Simulation summary

MgGaAlTe2Se2 (space group C2) / r2SCAN and r2SCAN+rVV10 (remark: signs depend on the cell's orientation) / ions' part of the Pockels coefficient (r43): 0.83 pm/V / ions' part of the Pockels coefficient (r61): -0.11 pm/V / ions' part of the Pockels coefficient (r12): 0.09 pm/V / ions' part of the Pockels coefficient (r32): 0.04 pm/V / ions' part of the Pockels coefficient (r22): -0.03 pm/V / ions' part of the Pockels coefficient (r52): -0.15 pm/V
orthorhombic ZrNbO4F (space group #17), hole carriers / HSE06 with spin–orbit coupling / Seebeck coefficient at 900 K (doping 1e+18 per cm³): 794 μV/K / Seebeck coefficient at 900 K (doping 1e+19 per cm³): 596 μV/K / Seebeck coefficient at 900 K (doping 1e+20 per cm³): 398 μV/K / Seebeck coefficient at 900 K (doping 1e+21 per cm³): 210 μV/K
La3NiGaS7 (space group P63) / r²SCAN / rms displacement at 298 K (S, c): 0.098 Å / rms displacement at 298 K (S, perpendicular to c): 0.095 Å
orthorhombic Cu2HgSiS4 (space group #31) / HSE06 with spin–orbit coupling / undoped Seebeck coefficient (900 K): -618 μV/K